Calculated properties

## amorphous InGaZnO4, O atom (bonded to 1 In, 1 Ga and 1 Zn; 2.54 Å from the defect) at an O vacancy holding one H (charge +1; as H on metal; the missing O was bonded to 1 In and 2 Zn; nearest metals Zn at 2.0 Å, In at 2.1 Å, Zn at 2.3 Å, Ga at 2.8 Å and Ga at 3.0 Å)
r2SCAN results
remark: such values missed their lab check; a learned potential made the glass
quadrupole coupling C_Q of ¹⁷O: 5.74 MHz
field-gradient asymmetry η: 0.43